DFT results

Crystal, Space group, System, Theory, Remark, Result
A15 AuTa3, "Pm-3n, No. 223", -3% biaxial strain in the (111) plane, DFT (LDA), -, "near-Fermi-level density of states (DOS, window half-width ≈ 0.2 eV) 1.299 states/eV per atom"
TaO2, "Fm-3m, No. 225", -, DFT-PBEsol, -, "near-Fermi-level density of states (DOS, window half-width ≈ 0.2 eV) 1.399 states/eV per atom; average band velocity magnitude at E_F 1.882 10⁵ m/s; energy relative to the rutile phase 255.2 meV/atom"
CoMn2Si, "F-43m, No. 216", on the lattice of Mn2CoZn, DFT-PBEsol, doubtful, "near-Fermi-level density of states (DOS, window half-width ≈ 0.2 eV) 0.804 states/eV per atom; average band velocity magnitude at E_F 1.303 10⁵ m/s; DOS spin polarization near E_F 96.99 %; highest spin magnetic moment among all atomic sites 2.787 Bohr magnetons"
Sn2Y, "Cmcm, No. 63", -, MVS, -, "near-Fermi-level density of states (DOS, window half-width ≈ 0.2 eV) 0.382 states/eV per atom"
AlHfGe, "Cmcm, No. 63", "+1.5% biaxial strain in the (001) plane, other dimensions held", DFT-PBEsol, -, "near-Fermi-level density of states (DOS, window half-width ≈ 0.2 eV) 0.431 states/eV per atom; E_strain 5.536 meV/atom; mean in-plane stress (negative in compression) 3.486 GPa"
Sn3S2Se2Te2, "P3m1, No. 156", -, HSE06+D3(BJ), -, "near-Fermi-level density of states (DOS, window half-width ≈ 0.2 eV) 0.133 states/eV per atom"
TaSi2, "Cmcm, No. 63", -, r2SCAN+rVV10, -, "near-Fermi-level density of states (DOS, window half-width ≈ 0.2 eV) 0.368 states/eV per atom"
Pt7Cr, "I4/mmm, No. 139", +3% uniaxial strain along [001], WC, -, "near-Fermi-level density of states (DOS, window half-width ≈ 0.2 eV) 1.476 states/eV per atom; DOS spin polarization near E_F 33.53 %; highest spin magnetic moment among all atomic sites 2.664 Bohr magnetons"